zinc-blende gallium arsenide, H_i-O_As pair, in the q = +2 charge state | r2SCAN meta-GGA (remark: such values missed their lab check; one k-point can split like atoms by about 0.3 eV) | initial-state EB(defective) − EB(pristine) for As 3d, averaged over 2 atoms 3.3 Å from the defect center: 0.40 eV | initial-state As 3d BE shift vs. pristine bulk (one atom, 3.4 Å from defect center): 0.65 eV | arsenic 3d initial-state chemical shift in binding energy, referenced to the perfect lattice and averaged over the 2 atoms in the lower-valued of 2 distinct sets lying 4.0 Å from the centre of the defect: 0.43 eV | As 3d BE(defective) − BE(pristine), initial state only, 2-atom mean for the higher-valued of 2 kinds of site at 4.0 Å from the defect centre: 0.49 eV | initial-state EB(defective) − EB(pristine) for As 3d, averaged over 2 atoms 4.3 Å from the defect center: 0.59 eV | initial-state As 3d BE shift vs. pristine bulk (one atom, 4.8 Å from defect center): 0.58 eV